First-principles data

CrPt6Cu (No. 225)
functional: LDA
density of electronic states g(E) within roughly 0.4 eV on either side of the Fermi level: 1.130 states/eV per atom
spin polarization ratio near the Fermi energy: 19.41 %
maximum spin magnetic moment on a single atom: 2.440 Bohr magnetons

Mg2HfZrRh4 (P4/mmm)
functional: HSEsol
density of electronic states g(E) within roughly 0.4 eV on either side of the Fermi level: 0.193 states/eV per atom

RuWO5 (No. 51)
functional: PBEsol
density of electronic states g(E) within roughly 0.4 eV on either side of the Fermi level: 0.200 states/eV per atom

Sr2Pd3ZnAl4 (No. 115)
functional: BEEF-vdW
density of electronic states g(E) within roughly 0.4 eV on either side of the Fermi level: 0.549 states/eV per atom

VRhSb (No. 216), point defect v_V^0, calculated in a cell of 24 atoms
functional: r2SCAN+rVV10
remark: doubtful
density of electronic states g(E) within roughly 0.4 eV on either side of the Fermi level: 0.528 states/eV per atom
spin polarization ratio near the Fermi energy: 64.00 %
total magnetization of the cell: 2.998 Bohr magnetons
maximum spin magnetic moment on a single atom: 1.047 Bohr magnetons

Ru3CuAl4 (No. 47), point defect V_Cu^0, calculated in a cell of 32 atoms
functional: PBEsol
density of electronic states g(E) within roughly 0.4 eV on either side of the Fermi level: 0.389 states/eV per atom

HfTi3C2 (No. 194), point defect Hf_Ti^0 (3-fold site), calculated in a cell of 48 atoms
functional: r2SCAN
density of electronic states g(E) within roughly 0.4 eV on either side of the Fermi level: 0.571 states/eV per atom

TaSe2 (No. 187)
functional: r2SCAN
density of electronic states g(E) within roughly 0.4 eV on either side of the Fermi level: 0.636 states/eV per atom

Zr2VFe3 (No. 166)
functional: MS-B86bl
remark: doubtful
density of electronic states g(E) within roughly 0.4 eV on either side of the Fermi level: 0.923 states/eV per atom
spin polarization ratio near the Fermi energy: 0.27 %
maximum spin magnetic moment on a single atom: 1.962 Bohr magnetons

TaRuB (No. 51), point defect V_B^0 (9-fold site), calculated in a cell of 36 atoms
functional: SOGGA11
density of electronic states g(E) within roughly 0.4 eV on either side of the Fermi level: 0.429 states/eV per atom

Fe5Al8 (No. 217), point defect Pt_Fe (12-fold site), 1 out of 10
functional: r2SCAN+rVV10
density of electronic states g(E) within roughly 0.4 eV on either side of the Fermi level: 0.389 states/eV per atom
spin polarization ratio near the Fermi energy: -35.42 %
total magnetization of the cell: 14.98 Bohr magnetons
maximum spin magnetic moment on a single atom: 2.307 Bohr magnetons

V6SnGe (No. 200)
functional: r2SCAN+D3(BJ)
density of electronic states g(E) within roughly 0.4 eV on either side of the Fermi level: 1.233 states/eV per atom